First-principles data

Compound & Space group & Case & Theory & Density of states within about 0.2 eV of the Fermi level [states/eV per atom] \\
\hline
HfMoN$_{2}$ & P$\bar{6}$m2 & at 12 GPa & r2SCAN & 0.338 \\